Simulation summary

- rhombohedral MgS2 (space group R-3m, #166), (11-20) facet, 7.9 Å thin film: rVV10 CBM depth below vacuum 4.1 eV